First-principles data

BEEF-vdW predicts that the (100) surface of Ru2Rh3Pt4 in C2/m (21.8 Å film) has a vacuum work function of 5.3 eV. HSE12s gives a (001) film of Mg2Pd2Ga3 (about 12 Å thick (on the ordered crystal's own axes), with Zn for the outermost Ga) a vacuum work function of 3.8 eV. MVS gives the (100) NiMgSi surface in P4/nmm (9.6 Å film) a vacuum work function of 4.4 eV. PBEsol predicts that a (110) thin film of PdFe2Ti3 (about 8 Å thick (on the ordered crystal's own axes)) has a vacuum work function of 4.4 eV. WC gives the (010) surface of Hf2S3 in C2/m (10.6 Å film) a vacuum work function of 4.0 eV. HSE06 gives the (11-20) NiCo2Ru surface in R3m (5.1 Å film) (remark: doubtful: the run may have ended in a false, metastable or unconverged electronic or spin state) a vacuum work function of 4.3 eV. r²SCAN+rVV10 gives the (100) Ni2YbP2 surface in I4/mmm (9.6 Å film) a vacuum work function of 4.1 eV. PBEsol+SOC predicts that a Ga atom occupying a W lattice site in a sheet of WSeTe (25% Ga) (remark: doubtful) has a vacuum work function of 5.1 eV. r²SCAN gives the (100) Al2GaCu8 surface in P-1 (3.5 Å film) a vacuum work function of 4.3 eV. PBEsol gives the (100) ordered Hf0.5Ti0.5N surface in C2/m (9.3 Å film) a vacuum work function of 3.5 eV. r²SCAN+D3(BJ)-ATM predicts that the (10-10) Sn2In3PtY3 surface in P-62m (13.0 Å film) has a vacuum work function of 3.5 eV. HSE12s gives a (100) thin film of WTa2B2 (about 12 Å thick (on the ordered crystal's own axes), with Nb for the outermost Ta) a vacuum work function of 4.0 eV.